When the Cᵢ-S_Si associate in Si (charge +1, spin 1/2, about Cs symmetry, nucleus: Si with 4 Si at 2.35 Å, 5.43 Å from the atom with the most spin, mean of 2 alike) is calculated with HSE06, the net unpaired spin inside the atomic Voronoi polyhedron is 0.009 electrons, the local s-channel spin population (PAW-sphere projection) is 0.001 electrons and the Np↑ − Np↓ in the atom's PAW sphere is 0.003 electrons. When H⁺ bound to O at the 180° (010) domain wall in orthorhombic Pca2_1 Hf₀.₅Zr₀.₅O₂ (with the tetragonal pattern kept and the polar layers in register, cations ordered in planes that alternate along c, charge +1, defect at (0.25, 0.75, 0.25) of the non-polar parent's cell, 3-fold O site, one defect per 53 Å² of wall) is calculated with HSE06 on r2SCAN+rVV10 geometries (remark: not checked against measurements; the proton changes its anion as the wall passes; uncorrected for its images' field, which can attract the wall), the energy difference between the two domains (absolute value) is 0.013 eV.